## TiTaC2 (space group P4/mmm)
GGA-PBEsol results
mean atomic volume: 10.5 A^3/atom

## elpasolite Cs2NaLaCl6 (space group Fm-3m)
PET-OMAD-S (machine-learned potential) results
mean atomic volume: 32.4 A^3/atom